{"formula": "Ca3LaPd4N4", "sg": "P4/mmm", "xc": "r2SCAN+rVV10", "magnetic moment [Bohr magnetons per atom]": 0.0}
{"formula": "TlPb3S3F", "sg": "No. 156", "xc": "r2SCAN+rVV10", "magnetic moment [Bohr magnetons per atom]": 0.0}
{"formula": "Lu2ZrSb2", "sg": "No. 129", "xc": "r2SCAN+rVV10", "atomic volume [Å³ per atom]": 26}
{"formula": "NaLaRhH6", "sg": "No. 216", "xc": "r2SCAN+rVV10", "ωp,max [eV]": 2.83, "maximum-to-median ratio of the three principal plasma frequencies": 1.0}